Computed values

Formula; System; Theory; Shortest Sb-Cl distance (center to ligand) [Å]; Longest Sb-Cl distance (center to ligand) [Å]; Sb-P distance [Å]; Smallest Cl-Sb-Cl angle [degrees]; Largest Cl-Sb-Cl angle [degrees]; Smallest Cl-Sb-P angle [degrees]
gaseous SbCl3(PMe3)⁻; doublet, anion of: trichloro(trimethylphosphine)antimony; ωB97X-D3(BJ); 2.565; 3.010; 2.497; 89; 155; 70